First-principles data

| Crystal | Symmetry | Theory | Remark | Bulk modulus K [GPa] |
|---|---|---|---|---|
| Ba3La3AsP2Se3 | Cm | HSE06 | - | 53 |
| Sc3TaNb2C6 | C2/m | PBEsol | - | 242 |
| CoNiCu2 | P-6m2 | PBEsol | - | 197 |
| MgZnSi2P4 | I-4 | PBEsol | - | 84 |
| Ta2Rh | I4/mcm | PET-OMAD-S (machine-learned potential) | - | 219 |
| YAgSn2S4 | P2/m | PBEsol | - | 70 |
| Fe5CoPtNi5 | Cm | EAM (force field) | - | 156 |
| Ta4Ti3VFe4 | P2/m | r2SCAN | doubtful | 168 |
| Ta3Au2 | I4/mmm | EAM (force field) | doubtful: it relaxed to a cell whose proportions differ from the given one's by over 8% | 159 |
| CsKAcBiTe4 | P2/m | BEEF-vdW | - | 23 |
| tantalum hemicarbide (Ta2C) | Pnma | r2SCAN | - | 274 |
| Ta4FeCo | I422 | PBEsol | - | 238 |
| Hf3SnTe4 | I4mm | r2SCAN+rVV10 | - | 41 |
| Re4FeSi3 | I4/mcm | MACE-MPA-0 (machine-learned potential) | - | 331 |
| YTaN2O | Pmc21 | r2SCAN | - | 183 |
| CoPd3Ni3 | R3m | EAM (force field) | - | 157 |